1. interstitial H in amorphous In-Zn oxide (In:Zn = 1:5), mean over sites: DD-PBE0 (remark: a learned potential made the glass; not checked against measurements; only 9 of 24 sites gave a value; a larger cell would probably lower r2SCAN's barrier at most sites) lowest single-hop barrier (charge -1, from H on metal to a hydroxyl) 1.13 eV
2. m-ZrO2 (120) twin boundary: r2SCAN meta-GGA (remark: not checked against measurements) work of separation to the crystal's plain, relaxed faces 2.03 J/m², work of cleaving the perfect crystal on the boundary's planes 3.55 J/m²